crystal & functional & remark & result \\
\hline
a-B0.116C0.884:H (14 at.% H, density 1.926 g/cm³) & r2SCAN+rVV10 & a learned potential made the glass; this method failed its lab check; its conductivities tend to be low & κ_AF at 600 K 2.31 W/m·K \\
a-Se-As-Sb (31 at.% As and 31 at.% Sb, balance Se) & r2SCAN with HSE06's shift & a learned potential made the glass; this method failed a lab check: Tauc gap, between like materials & calculated optical band gap (Tauc) 0.845 eV \\